Crystal  System  Theory  Remark  Result
vacuum-separated HfO2 (111) slab containing 5 cation planes and constructed from the non-centrosymmetric orthorhombic structure (space group Pca2_1)  c as the polar axis, biaxial strain of -3%, OH⁻/H⁺ adsorbed on the positive/negative polar surfaces, 1 each per 42 Å²  one-shot HSE06 on r2SCAN+rVV10 orbitals and geometries  not checked against measurements  surface energy (mean of both faces, relative to the equally strained crystal and free H2O at 0 K) 0.77 J/m2; energy relative to the bulk monoclinic (P21/c) phase without strain and free H2O at 0 K 366.4 meV per cation; energy of the equally strained crystal that it was cut from relative to the bulk monoclinic (P21/c) phase without strain 164.1 meV per cation
free-standing (111) slab of monoclinic (P21/c) ZrO2 with 3 cation layers  lateral cell dimensions optimized, as-cut areas used, no adsorbates  one-shot HSE06 on r2SCAN+rVV10 orbitals and geometries  not checked against measurements  surface energy (mean of both faces) 1.12 J/m2; energy relative to the bulk monoclinic (P21/c) phase 576.5 meV per cation
isolated slab with 6 metal-atom layers built from bulk non-polar Pbcn Hf0.5Zr0.5O2 in the (110) orientation  indexing cell: 5.0 × 5.7 × 5.2 Å, cation order: alternating Hf/Zr planes, adsorbates: none  PBEsol in Quantum ESPRESSO on r2SCAN+rVV10 geometries  not checked against measurements  surface energy (mean of both faces) 1.41 J/m2